Task: estimate the DFT-PBEsol result for As<sub>4</sub>Be<sub>2</sub>GeSi (space group I-4).
Answer: θ<sub>D</sub> from elastic constants 429.8 K

Task: estimate the DFT-PBEsol result for NbPTa<sub>2</sub> (space group Cmcm).
Answer: θ<sub>D</sub> from elastic constants 368.4 K

Q: What does DFT-r2SCAN give for AgCsF<sub>6</sub>RbSc (space group R3)?
A: The θ<sub>D</sub> from elastic constants is 236.5 K.

Task: estimate the DFT-HSE06 result for As<sub>2</sub>Rh<sub>2</sub>SeTe (space group P2<sub>1</sub>).
Answer: θ<sub>D</sub> from elastic constants 412.3 K